r²SCAN+rVV10 gives ordered Hg₀.₂₅Cd₀.₇₅S (P4̄3m, no. 215) an E_form of -0.64 eV per atom.
r2SCAN gives Y₄MnN₅ (C2/m, no. 12) an E_form of -1.67 eV per atom.
r²SCAN+U+rVV10 predicts that RbFe₁₂Si₁₆O₄₈ (C2, no. 5) has an E_form of -2.53 eV per atom.
r2SCAN gives ScFe (P6/mmm) an E_form of 0.17 eV per atom.
r2SCAN predicts that LuMoGe (P4/nmm) has an E_form of -0.53 eV per atom.
r²SCAN+rVV10 gives BAsO₃Se (P2₁, no. 4) an E_form of -1.57 eV per atom.
HSE06 gives perovskite ErScO₃ an E_form of -3.72 eV per atom.
r2SCAN predicts that Sr₃HfO₅ (P1̄, no. 2) has an E_form of -3.30 eV per atom.
r²SCAN+U predicts that LaV2Sb3O14 (R-3m) (no spin) has an E_form of -2.14 eV per atom.
r2SCAN gives eta-trimanganese dinitride an E_form of -0.58 eV per atom. In experiments on it, the formation enthalpy is -191.63 kJ/mol (298 K).
r²SCAN+U+rVV10 gives Bi2CuCoO6 (C2/m) an E_form of -1.16 eV per atom.
r2SCAN gives VMoAlGe₃ (C2, no. 5) an E_form of -0.17 eV per atom.
r²SCAN+rVV10 gives KSrSb (P4/nmm, no. 129) an E_form of -0.92 eV per atom.
r2SCAN gives BaGa2GeTe5 (I4/mmm) an E_form of -0.42 eV per atom.
PBEsol gives Ba₂CoCu₂N₂ (Cmce, no. 64) an E_form of -0.28 eV per atom.
r2SCAN predicts that Cr₃C₂ (trichromium dicarbide) (Cmcm, no. 63) has an E_form of 0.02 eV per atom. Experiment gives Cr3C2 (orthorhombic, Pnma) a formation enthalpy of -87.8 kJ/mol (298 K).